First-principles data

MACE-MPA-0 (machine-learned potential) gives a neutral Ga vacancy in CoGa4Al (I4/mcm) (24-atom cell, from the pure elements) an E_form of 0.73 eV.
HSE predicts that Mo1 Ta3 (Pmma) has a calculated band gap of 0.00 eV.